Calculated properties

We ran r2SCAN on HSE06 geometries on Ga-site Os (Os<sub>Ga</sub>) in InGaZnO<sub>4</sub> (space group P2/m) (Ga and Zn ordered in rows, charge +3, spin 1, about Cs symmetry, nucleus: Ga with 4 O at 1.83 to 1.93 Å, 3.28 Å from the atom with the most spin) (remark: the isotropic part lacks core polarization; in a test radical the isotropic part was over 25% off the all-electron value) and found that its ⁶⁹Ga isotropic hyperfine coupling is 21.5 MHz and its axial hyperfine coupling constant b of ⁶⁹Ga (with A∥ = a + 2b) is 1.64 MHz.